{"compound": "rutile TiO2 with 1 Si for Ti in 8 formula units", "system": "(101) film clamped to the lattice of IrO2, space group P-1", "method": "PBEsol", "remark": "not checked against measurements", "lowest zone-center optical phonon (24-atom cell, no LO-TO splitting) [cm-1]": 71, "highest zone-center optical phonon (24-atom cell, no LO-TO splitting) [cm-1]": 814}
{"compound": "rutile TiO2 with 4 Al for Ti and 4 Sb for Ti in 8 formula units", "system": "lowest arrangement found, stress-free, space group P-421m", "method": "PBEsol", "remark": "not checked against measurements", "lowest zone-center optical phonon (24-atom cell, no LO-TO splitting) [cm-1]": 119, "highest zone-center optical phonon (24-atom cell, no LO-TO splitting) [cm-1]": 785}
{"compound": "perovskite-phase SrTiO3 with In occupying 1 of the Ti sites and F occupying 1 of the O sites in 8 formula units", "system": "stress-free P1 structure, lowest-energy arrangement identified", "method": "PBEsol", "remark": "not checked against measurements", "lowest zone-center optical phonon (40-atom cell, no LO-TO splitting) [cm-1]": 54, "highest zone-center optical phonon (40-atom cell, no LO-TO splitting) [cm-1]": 819}
{"compound": "Zr-substituted rutile TiO2 (1 Zr_Ti per 8-f.u. cell)", "system": "C2/m phase, (001) film, biaxial strain of -2%", "method": "PBEsol", "remark": "not checked against measurements", "lowest zone-center optical phonon (24-atom cell, no LO-TO splitting) [cm-1]": 20, "highest zone-center optical phonon (24-atom cell, no LO-TO splitting) [cm-1]": 834}
{"compound": "superlattice of alternating rutile TiO2 and SiO2 layers in the (100) orientation", "system": "1 and 1 cation planes in turn, stress-free, space group Cmmm", "method": "PBEsol", "remark": "not checked against measurements", "lowest zone-center optical phonon (12-atom cell, no LO-TO splitting) [cm-1]": 71, "highest zone-center optical phonon (12-atom cell, no LO-TO splitting) [cm-1]": 848}
{"compound": "perovskite modification of SrTiO3", "system": "(110) epi layer, fully strained to SrRuO3, sp. gr. C1c1", "method": "PBEsol", "remark": "not checked against measurements", "lowest zone-center optical phonon (20-atom cell, no LO-TO splitting) [cm-1]": 30, "highest zone-center optical phonon (20-atom cell, no LO-TO splitting) [cm-1]": 820}
{"compound": "TiO2 in the anatase structure with 1 interstitial Ga accompanying 3 Ga-for-Ti substitution per 12 formula units", "system": "stress-free P1 structure, lowest-energy arrangement identified", "method": "PBEsol", "remark": "not checked against measurements", "lowest zone-center optical phonon (37-atom cell, no LO-TO splitting) [cm-1]": 75, "highest zone-center optical phonon (37-atom cell, no LO-TO splitting) [cm-1]": 831}
{"compound": "perovskite modification of CaTiO3", "system": "P-1 phase, (110) film, biaxial strain of 0%", "method": "PBEsol", "remark": "not checked against measurements", "lowest zone-center optical phonon (20-atom cell, no LO-TO splitting) [cm-1]": 29, "highest zone-center optical phonon (20-atom cell, no LO-TO splitting) [cm-1]": 799}
{"compound": "anatase (TiO2)_8 containing 1 substitutional Hf at Ti positions", "system": "P-42m phase, (101) film, biaxial strain of 0%", "method": "PBEsol", "remark": "not checked against measurements", "lowest zone-center optical phonon (24-atom cell, no LO-TO splitting) [cm-1]": 57, "highest zone-center optical phonon (24-atom cell, no LO-TO splitting) [cm-1]": 844}
{"compound": "rutile TiO2", "system": "(110) film strained 25% of the way to the lattice of MoO2, space group Imma", "method": "PBEsol", "remark": "not checked against measurements", "lowest zone-center optical phonon (24-atom cell, no LO-TO splitting) [cm-1]": 37, "highest zone-center optical phonon (24-atom cell, no LO-TO splitting) [cm-1]": 793}
{"compound": "anatase TiO2/ZrO2 (100) superlattice", "system": "layers alternately 1 and 1 cation planes thick, unstressed cell, SG P21/m", "method": "PBEsol", "remark": "not checked against measurements", "lowest zone-center optical phonon (24-atom cell, no LO-TO splitting) [cm-1]": 50, "highest zone-center optical phonon (24-atom cell, no LO-TO splitting) [cm-1]": 804}
{"compound": "rock-salt MgO with 5 Be for Mg in 16 formula units", "system": "lowest arrangement found, stress-free, space group P1", "method": "PBEsol", "remark": "not checked against measurements; the rock-salt cell is probably only metastable", "lowest zone-center optical phonon (32-atom cell, no LO-TO splitting) [cm-1]": 155, "highest zone-center optical phonon (32-atom cell, no LO-TO splitting) [cm-1]": 979}